DFT results

crystal  space group  system  method  remark  highest-frequency Γ mode without LO–TO splitting [cm^-1]
B₂NP  R3m  ε_biax = +3% in the (10-10) plane  r²SCAN  without LO-TO splitting  931